Computed values

Rh (elemental rhodium) (Fm-3m, No. 225), substitutional Ru (Rh site) at the 1/2⟨110⟩ dislocation of edge character, Burgers vector b = 1/2⟨110⟩, ξ = ⟨112⟩, glide on (111), linear defect density of 1 per 9.3 Å by GGA-PBEsol -> shortest bond length of Ru at the dislocation core 2.56 angstrom, Löwdin atomic charge of Ru at the dislocation core 0.18 e, core-centre distance of the minimum-energy site 4.8 angstrom, excess Voronoi volume of its most stable site in the clean dislocation core -3.2 %
adsorbed [Al(N(CH3)2)2(acac)] on the aluminum/nickel-terminated (110) surface of NiAl, acac: acetylacetonate by optB88-vdW//rev-vdW-DF2 (remark: the same calculation in rev-vdW-DF2 missed its lab check on binding energies) -> harmonic free energy of adsorption at 10 Pa and 200 °C -0.57 eV, harmonic free energy of adsorption at 10 Pa and 300 °C -0.24 eV, harmonic free energy of adsorption at 10 Pa and 400 °C 0.09 eV
CH4 adsorbed on Si-terminated ZrSi2(021) (axes c < a < b) by optB88-vdW//rev-vdW-DF2 (remark: the same calculation in rev-vdW-DF2 missed its lab check) -> adsorption energy, with more negative values meaning stronger binding -0.16 eV
gas-phase reaction MoI4 + H2 → MoHI3 + HI by transition-state theory on ωB97M(2)//PBE0-D3(BJ) (remark: not checked against measurements; oxidative addition wasn't searched) -> log10 k_eff (s⁻¹) per molecule at 100 Pa co-reactant pressure and 200 °C -10.2, log10 k_eff (s⁻¹) per molecule at 100 Pa co-reactant pressure and 300 °C -7.5, log10 k_eff (s⁻¹) per molecule at 100 Pa co-reactant pressure and 400 °C -5.7
the reaction SiI* + H* → HI* + Si* on Ru/Si-terminated CsCl-type RuSi(110) by harmonic transition-state theory on RPBE//rev-vdW-DF2 -> log10 of the forward reaction rate per site in s⁻¹ at unit coverages and 200 °C -4.3, log10 of the forward reaction rate per site in s⁻¹ at unit coverages and 300 °C -1.3, log10 of the forward reaction rate per site in s⁻¹ at unit coverages and 400 °C 0.9, log₁₀(k_−1/s⁻¹), reverse step, per site with θ = 1 for each reacting adsorbate, T = 300 °C 10.6
bare Ru(0001) surface, reaction Hf(NMe2)4 → Hf(NMe2)3* + NMe2* (Hf(NMe2)4 = tetrakis(dimethylamido)hafnium) at a full inhibitor layer of acetic acid (bound by AcOH → C2H3O2* + ½ H2; 7.6 per nm²), less one molecule per cell,, surface cell area 1.57 nm² by rev-vdW-DF2//r2SCAN+rVV10 (remark: not checked against measurements; a surface atom is drawn up, over an unknown barrier; from a constrained structure, not a true saddle) -> saddle-point energy relative to the isolated reactants 4.79 eV, reaction barrier from the adsorbed state 5.30 eV, TS energy on the inhibited surface relative to that on the uninhibited surface, each at its best site 7.35 eV
gas-phase reaction Al(CH3CH(CH2)CH3)2(N(CH3)2) → Al(CH3CH(CH2)CH3)(N(CH3)2)(CH3) + CH3CHCH2 by PBE0-D3(BJ) (remark: the same calculation in ωB97M-V missed its lab check on main-group barriers) -> ΔH‡_298 (single step) 170.5 kJ/mol, activation entropy at 298 K and 1 bar (one step) -7 J/(mol K)
GaAs (gallium monoarsenide) (F-43m, No. 216), hexagonal stacking band of 4 layers on (111), for the two interfaces together by r²SCAN (remark: not checked against measurements) -> planar fault energy 109 mJ/m², unrelaxed fault energy 112 mJ/m²
IrCl* dissociation to Ir* and Cl* on Ir(111) at a preadsorbed Si coverage of 16.5 nm⁻², supercell area of 1.03 nm² by rev-vdW-DF2 (remark: this method missed its lab check on clean surfaces' barriers; the layer has a lower arrangement that the search missed; the saddle has no imaginary mode on a rigid slab; the surface itself rearranges; counts from the reactant's rearranged layer; the top may be too high, as its layer is in a higher form than the reactant's; the layer is metastable) -> change in transition-state energy from the clean surface, with both energies relative to the gas -2.42 eV
bare α-Al2O3(1-102), recoil ejection of Al from the surface, one trajectory with 19.8 eV imparted along the outward normal to Al lying 0.41 Å below the uppermost atom and held to the surface by 5 Al-O bonds, 1.22 nm² surface cell at 0 K by r2SCAN molecular dynamics -> atomic-sphere-projected spin magnetic moment of the aluminum at 4.59 fs into the trajectory 0.00 Bohr magnetons, atomic-sphere-projected spin magnetic moment of the aluminum at 9.53 fs into the trajectory 0.00 Bohr magnetons, atomic-sphere-projected spin magnetic moment of the aluminum at 14.11 fs into the trajectory 0.23 Bohr magnetons, atomic-sphere-projected spin magnetic moment of the aluminum at 20.33 fs into the trajectory 0.22 Bohr magnetons, atomic-sphere-projected spin magnetic moment of the aluminum at 27.47 fs into the trajectory 0.00 Bohr magnetons, atomic-sphere-projected spin magnetic moment of the aluminum at 33.87 fs into the trajectory 0.00 Bohr magnetons
the reaction CO2* → CO* + O* on Co(0001) by harmonic transition-state theory on RPBE//rev-vdW-DF2 -> log₁₀ of the forward rate constant kf (s⁻¹) at 200 °C 3.1, log₁₀ of the forward rate constant kf (s⁻¹) at 300 °C 4.5, log₁₀ of the forward rate constant kf (s⁻¹) at 400 °C 5.5, log₁₀(k_−1/s⁻¹), reverse step, per site with θ = 1 for each reacting adsorbate, T = 300 °C 1.6, log10 γ at 300 °C, γ = reaction probability per gas-surface collision -10.1
ZrAl3 (zirconium trialuminide) (I4/mmm, No. 139), (001) facet, outer planes as cut: Zr/Al/Al2/Al at depths of 0.0/0.1/2.3/4.4 Å, axes: 4.0 × 4.0 × 17.3 Å by rev-vdW-DF2 (remark: not checked against measurements) -> work function 4.22 eV; vs measured: ZrAl3 (phase not stated): work function = 3.31 eV (1400 K, approximate)
4H-polytype SiC(000-1) covered by H, reaction CH3(g) + H* → CH4(g) (abstraction by a radical) at a surface C atom, 0.98 nm² supercell by transition-state theory on ωB97M-V//r2SCAN+rVV10 with a CCSD(T) cluster correction (remark: r2SCAN+rVV10 missed its lab check on barriers) -> base-10 logarithm of the per-site rate (s⁻¹, per free site) of barrier crossing from the gas at 1 Torr and 1100 °C 3.0, base-10 logarithm of the per-site rate (s⁻¹, per free site) of barrier crossing from the gas at 1 Torr and 1350 °C 3.3, base-10 logarithm of the per-site rate (s⁻¹, per free site) of barrier crossing from the gas at 1 Torr and 1600 °C 3.5
amorphous indium gallium zinc oxide with an atomic ratio of In:Ga:Zn = 2:1:3, Zn atom (bonded to 5 O; 3.66 Å from the defect) at an O vacancy holding one H (charge -1; as H on metal; the missing O was bonded to 2 In and 2 Zn; nearest metals Zn at 1.9 Å, In at 1.9 Å, Zn at 2.3 Å, In at 2.6 Å and Zn at 3.7 Å) by r²SCAN (remark: such values missed their lab check; a learned potential made the glass; it may ionize in a larger cell; metals trap two of the electrons, and in HSE06 such forms are almost never as stable as charge +1) -> ⁶⁷Zn C_Q 14.9 MHz, η (EFG) 0.56
amorphous In2O3, O atom (neighbours In at 2.06 Å (which has 6 O), In at 2.11 Å (6 O), In at 2.17 Å (5 O)), sample 3, generated by quenching, no defect introduced, smeared by 1 eV, energy axis anchored to the peak position measured for ZnO by r2SCAN with half a core hole (remark: such values missed their lab check; a learned potential made the glass) -> O K-edge absorption threshold (taken at a cross-section of 0.25 Mb) 530.85 eV, E_centroid (O K-edge XAS, 528–548 eV) 538.37 eV, oxygen K-edge absorption peak energy (1st of 3 peaks) 533.2 eV, O K-edge XAS peak position (peak 2 of 3) 537.5 eV, O K-edge XANES peak position (peak 3 of 3) 540.2 eV
wurtzite MgO with 4 Be for Mg in 16 formula units, lowest arrangement found, stress-free, space group Pmc21 by HSE06 on r2SCAN+rVV10 geometries (remark: not checked against measurements; the wurtzite cell's phonons weren't tested) -> computed band gap Eg 5.33 eV